Simulation summary

Task: estimate the r2SCAN meta-GGA result for the neutral Se vacancy (V_{Se}) (site 2 of 2) in ordered PbSe0.75Te0.25 in I4/mmm (32-atom cell).
Answer: mean outward shift of the defect site's first shell of neighbours -0.040 Å and largest shift of a host atom 0.120 Å